Simulation summary

At the r2SCAN+rVV10 level, one HF molecule in phosphosilicate glass (PSG) with P:Si = 1:8 (Si32P4O74 model) (transition state at the bottleneck of one cell, in a ring of 7 Si, 2 P and 9 O atoms, centered 2.3 Å from the nearest atom of the unperturbed glass, shortest contact H–O 1.70 Å) (remark: the glass is a bond-switching model) shows a harmonic wavenumber of the guest with the glass held still (highest mode) of 3670 cm-1, a harmonic wavenumber of the guest with the glass held still (2nd highest mode) of 700 cm-1, a harmonic wavenumber of the guest with the glass held still (3rd highest mode) of 580 cm-1, a harmonic wavenumber of the guest with the glass held still (4th highest mode) of 260 cm-1 and a harmonic wavenumber of the guest with the glass held still (5th highest mode) of 110 cm-1. At the r2SCAN+rVV10 level, one Ar atom in amorphous Si36N22C28H54 (SiCN:H, [H] = 39 at.%) (transition state of the bottleneck hop in one glass model, through a ring of 12 Si, 5 C and 7 N, centred 1.4 Å from the closest atom of the undistorted host, tightest contact 2.29 Å from guest Ar to host H) (remark: the glass is a bond-switching model) shows a harmonic wavenumber of the guest with the glass held still (highest mode) of 230 cm-1 and a harmonic wavenumber of the guest with the glass held still (2nd highest mode) of 190 cm-1. At the r2SCAN+rVV10 level, one He atom in non-crystalline TiO2 (TS geometry at one supercell's bottleneck, ringed by 5 Ti and 5 O atoms and centred 1.73 Å from the nearest atom of the empty host, with a closest He–O contact of 2.04 Å) (remark: a learned potential made the glass) shows a harmonic wavenumber of the guest with the glass held still (highest mode) of 760 cm-1 and a harmonic wavenumber of the guest with the glass held still (2nd highest mode) of 540 cm-1. At the r2SCAN+rVV10 level, one NH3 molecule in sp²-bonded amorphous BN (most favorable site in one cell, center to nearest glass atom 2.39 Å before insertion, shortest contact after insertion 1.55 Å for N–B, no thermal motion) (remark: the glass is a bond-switching model; bonds of the glass change; for the intact gas, which may also react with the glass; counted from a lower form of the glass) shows a harmonic wavenumber of the guest with the glass held still (7th highest mode) of 990 cm-1, a harmonic wavenumber of the guest with the glass held still (8th highest mode) of 920 cm-1, a harmonic wavenumber of the guest with the glass held still (9th highest mode) of 610 cm-1, a harmonic wavenumber of the guest with the glass held still (10th highest mode) of 470 cm-1, a harmonic wavenumber of the guest with the glass held still (11th highest mode) of 300 cm-1 and a harmonic wavenumber of the guest with the glass held still (12th highest mode) of 300 cm-1. At the r2SCAN+rVV10 level, one H2O molecule in non-crystalline Al2SiO5 (transition state at the bottleneck of one cell, in a ring of 6 Al, 3 Si and 9 O atoms, centered 1.45 Å from the nearest atom of the unperturbed glass, shortest contact H–O 1.65 Å) (remark: a learned potential made the glass; bonds of the glass change; for the intact gas, which may also react with the glass; one of the path's saddles is unconfirmed, so the barrier may be too low; a lower path may be missing) shows a harmonic wavenumber of the guest with the glass held still (highest mode) of 3280 cm-1, a harmonic wavenumber of the guest with the glass held still (2nd highest mode) of 3160 cm-1, a harmonic wavenumber of the guest with the glass held still (3rd highest mode) of 1620 cm-1, a harmonic wavenumber of the guest with the glass held still (4th highest mode) of 950 cm-1, a harmonic wavenumber of the guest with the glass held still (5th highest mode) of 840 cm-1 and a harmonic wavenumber of the guest with the glass held still (6th highest mode) of 630 cm-1. At the r2SCAN+rVV10 level, one He atom in B/P co-doped amorphous silica (3 B and 2 P per 14 Si, Si28B6P4O75 supercell) (TS structure at the bottleneck window of one cell, a ring made up of 5 Si, 1 B, 1 P and 7 O, centered 2.16 Å from the nearest atom of the guest-free glass, shortest contact r(He···O) = 2.31 Å) (remark: the glass is a bond-switching model) shows a harmonic wavenumber of the guest with the glass held still (highest mode) of 420 cm-1 and a harmonic wavenumber of the guest with the glass held still (2nd highest mode) of 230 cm-1. According to r2SCAN+rVV10, one HCl molecule in amorphous SiC:H dielectric whose H atomic fraction is 42% (represented by Si40C44H60) (at one cell's bottleneck, in a ring of 9 Si and 9 C atoms, centred 1.59 Å from the nearest atom of the undisturbed glass, closest contact H to H 1.17 Å, at the transition state) (remark: the glass is a bond-switching model; for the intact gas, which may also react with the glass; a lower path may be missing) has a harmonic wavenumber of the guest with the glass held still (highest mode) of 1870 cm-1, a harmonic wavenumber of the guest with the glass held still (2nd highest mode) of 930 cm-1, a harmonic wavenumber of the guest with the glass held still (3rd highest mode) of 700 cm-1, a harmonic wavenumber of the guest with the glass held still (4th highest mode) of 330 cm-1 and a harmonic wavenumber of the guest with the glass held still (5th highest mode) of 230 cm-1. According to r2SCAN+rVV10, one Ar atom in non-crystalline HfSiO4 (transition state at the bottleneck of one cell, in a ring of 3 Hf, 2 Si and 5 O atoms, centered 2.04 Å from the nearest atom of the unperturbed glass, shortest contact Ar–O 2.58 Å) (remark: a learned potential made the glass) has a harmonic wavenumber of the guest with the glass held still (highest mode) of 280 cm-1 and a harmonic wavenumber of the guest with the glass held still (2nd highest mode) of 260 cm-1. According to r2SCAN+rVV10, one CH4 molecule in compacted SiO2 glass (most favorable site in one cell, center to nearest glass atom 2.91 Å before insertion, shortest contact after insertion 2.46 Å for H–O, no thermal motion) (remark: the glass is a bond-switching model) has a harmonic wavenumber of the guest with the glass held still (13th highest mode) of 180 cm-1, a harmonic wavenumber of the guest with the glass held still (14th highest mode) of 120 cm-1 and a harmonic wavenumber of the guest with the glass held still (15th highest mode) of 100 cm-1. According to r2SCAN+rVV10, one H2O molecule in amorphous SiOₓ with x = 1.5 (modelled as Si44O66) (at one cell's lowest site, centred 2.78 Å from the nearest atom of the undisturbed glass, closest contact H to O 2.02 Å, at rest) (remark: the glass is a bond-switching model) has a harmonic wavenumber of the guest with the glass held still (highest mode) of 3780 cm-1, a harmonic wavenumber of the guest with the glass held still (2nd highest mode) of 3690 cm-1, a harmonic wavenumber of the guest with the glass held still (3rd highest mode) of 1590 cm-1, a harmonic wavenumber of the guest with the glass held still (4th highest mode) of 500 cm-1, a harmonic wavenumber of the guest with the glass held still (5th highest mode) of 450 cm-1 and a harmonic wavenumber of the guest with the glass held still (6th highest mode) of 320 cm-1. According to r2SCAN+rVV10, one He atom in non-crystalline HfO2 (most favorable site in one cell, center to nearest glass atom 2.35 Å before insertion, shortest contact after insertion 2.40 Å for He–O, no thermal motion) (remark: a learned potential made the glass) has a harmonic wavenumber of the guest with the glass held still (highest mode) of 400 cm-1, a harmonic wavenumber of the guest with the glass held still (2nd highest mode) of 290 cm-1 and a harmonic wavenumber of the guest with the glass held still (3rd highest mode) of 190 cm-1. At the r2SCAN+rVV10 level, one Ar atom in OSG network (SiCOH) of composition Si32C16O48H32 whose bridging units are 25% CH2 (most favorable site in one cell, center to nearest glass atom 3.32 Å before insertion, shortest contact after insertion 3.33 Å for Ar–H, no thermal motion) (remark: the glass is a bond-switching model) shows a harmonic wavenumber of the guest with the glass held still (highest mode) of 30 cm-1. According to r2SCAN+rVV10, one Kr atom in non-crystalline Si4O5N2 (most favorable site in one cell, center to nearest glass atom 2.63 Å before insertion, shortest contact after insertion 2.85 Å for Kr–O, no thermal motion) (remark: a learned potential made the glass) has a harmonic wavenumber of the guest with the glass held still (highest mode) of 130 cm-1, a harmonic wavenumber of the guest with the glass held still (2nd highest mode) of 80 cm-1 and a harmonic wavenumber of the guest with the glass held still (3rd highest mode) of 50 cm-1. According to r2SCAN+rVV10, one Cl2 molecule in Si36F8O68 model of FSG (SiOF) containing 7 atom % F (most favorable site in one cell, center to nearest glass atom 3.03 Å before insertion, shortest contact after insertion 2.97 Å for Cl–O, no thermal motion) (remark: the glass is a bond-switching model) has a harmonic wavenumber of the guest with the glass held still (highest mode) of 550 cm-1, a harmonic wavenumber of the guest with the glass held still (2nd highest mode) of 140 cm-1, a harmonic wavenumber of the guest with the glass held still (3rd highest mode) of 90 cm-1, a harmonic wavenumber of the guest with the glass held still (4th highest mode) of 80 cm-1, a harmonic wavenumber of the guest with the glass held still (5th highest mode) of 70 cm-1 and a harmonic wavenumber of the guest with the glass held still (6th highest mode) of 40 cm-1. At the r2SCAN+rVV10 level, one Ar atom in amorphous Si46N32C26H28 (SiCN:H, [H] = 21 at.%) (transition state of the bottleneck hop in one glass model, through a ring of 6 Si, 3 C and 3 N, centred 0.64 Å from the closest atom of the undistorted host, tightest contact 2.30 Å from guest Ar to host H) (remark: the glass is a bond-switching model; bonds of the glass change) shows a harmonic wavenumber of the guest with the glass held still (highest mode) of 350 cm-1 and a harmonic wavenumber of the guest with the glass held still (2nd highest mode) of 230 cm-1. At the r2SCAN+rVV10 level, one Xe atom in porous OSG low-k dielectric (SiCOH) with Si:CH3 = 3:2 (represented by Si27C18O45H54) (most favorable site in one cell, center to nearest glass atom 3.34 Å before insertion, shortest contact after insertion 3.38 Å for Xe–H, no thermal motion) (remark: the glass is a bond-switching model) shows a harmonic wavenumber of the guest with the glass held still (highest mode) of 30 cm-1, a harmonic wavenumber of the guest with the glass held still (2nd highest mode) of 20 cm-1 and a harmonic wavenumber of the guest with the glass held still (3rd highest mode) of 20 cm-1. At the r2SCAN+rVV10 level, one CH4 molecule in amorphous SiOCN (hydrogen content 11 at.%, cell composition Si40O40N18C10H14) (at one cell's bottleneck, in a ring of 11 Si, 2 C, 2 N and 7 O atoms, centred 2.29 Å from the nearest atom of the undisturbed glass, closest contact H to H 1.88 Å, at the transition state) (remark: the glass is a bond-switching model) shows a harmonic wavenumber of the guest with the glass held still (13th highest mode) of 250 cm-1 and a harmonic wavenumber of the guest with the glass held still (14th highest mode) of 190 cm-1. At the r2SCAN+rVV10 level, one CO2 molecule in SiCO glass without hydrogen (carbon content 9 at.%, represented by Si42C10O64) (TS geometry at one supercell's bottleneck, ringed by 7 Si and 7 O atoms and centred 2.27 Å from the nearest atom of the empty host, with a closest C–O contact of 2.43 Å) (remark: the glass is a bond-switching model; for the intact gas, which may also react with the glass) shows a harmonic wavenumber of the guest with the glass held still (7th highest mode) of 180 cm-1 and a harmonic wavenumber of the guest with the glass held still (8th highest mode) of 170 cm-1. According to r2SCAN+rVV10, one H2O molecule in non-crystalline Zr2Al2O7 (most favorable site in one cell, center to nearest glass atom 2.06 Å before insertion, shortest contact after insertion 1.32 Å for H–O, no thermal motion) (remark: a learned potential made the glass; bonds of the glass change; for the intact gas, which may also react with the glass) has a harmonic wavenumber of the guest with the glass held still (7th highest mode) of 420 cm-1, a harmonic wavenumber of the guest with the glass held still (8th highest mode) of 300 cm-1 and a harmonic wavenumber of the guest with the glass held still (9th highest mode) of 270 cm-1. At the r2SCAN+rVV10 level, one Ar atom in non-crystalline ZrO2 (most favorable site in one cell, center to nearest glass atom 1.65 Å before insertion, shortest contact after insertion 2.69 Å for Ar–O, no thermal motion) (remark: a learned potential made the glass; bonds of the glass change) shows a harmonic wavenumber of the guest with the glass held still (highest mode) of 250 cm-1, a harmonic wavenumber of the guest with the glass held still (2nd highest mode) of 160 cm-1 and a harmonic wavenumber of the guest with the glass held still (3rd highest mode) of 130 cm-1. According to r2SCAN+rVV10, one He atom in amorphous AlN (at one cell's lowest site, centred 2.47 Å from the nearest atom of the undisturbed glass, closest contact He to Al 2.49 Å, at rest) (remark: a learned potential made the glass) has a harmonic wavenumber of the guest with the glass held still (highest mode) of 340 cm-1, a harmonic wavenumber of the guest with the glass held still (2nd highest mode) of 300 cm-1 and a harmonic wavenumber of the guest with the glass held still (3rd highest mode) of 210 cm-1. According to r2SCAN+rVV10, one H2 molecule in non-crystalline Ga2O3 (most favorable site in one cell, center to nearest glass atom 2.44 Å before insertion, shortest contact after insertion 2.29 Å for H–O, no thermal motion) (remark: a learned potential made the glass; for the intact gas, which may also react with the glass) has a harmonic wavenumber of the guest with the glass held still (highest mode) of 4320 cm-1, a harmonic wavenumber of the guest with the glass held still (2nd highest mode) of 510 cm-1, a harmonic wavenumber of the guest with the glass held still (3rd highest mode) of 430 cm-1, a harmonic wavenumber of the guest with the glass held still (4th highest mode) of 370 cm-1, a harmonic wavenumber of the guest with the glass held still (5th highest mode) of 360 cm-1 and a harmonic wavenumber of the guest with the glass held still (6th highest mode) of 200 cm-1. At the r2SCAN+rVV10 level, one Kr atom in non-crystalline Si2N2O (most favorable site in one cell, center to nearest glass atom 2.52 Å before insertion, shortest contact after insertion 2.74 Å for Kr–O, no thermal motion) (remark: a learned potential made the glass) shows a harmonic wavenumber of the guest with the glass held still (highest mode) of 150 cm-1, a harmonic wavenumber of the guest with the glass held still (2nd highest mode) of 130 cm-1 and a harmonic wavenumber of the guest with the glass held still (3rd highest mode) of 110 cm-1. At the r2SCAN+rVV10 level, one Ar atom in non-crystalline Nb2O5 (most favorable site in one cell, center to nearest glass atom 2.98 Å before insertion, shortest contact after insertion 3.15 Å for Ar–O, no thermal motion) (remark: a learned potential made the glass; bonds of the glass change) shows a harmonic wavenumber of the guest with the glass held still (highest mode) of 90 cm-1, a harmonic wavenumber of the guest with the glass held still (2nd highest mode) of 80 cm-1 and a harmonic wavenumber of the guest with the glass held still (3rd highest mode) of 60 cm-1.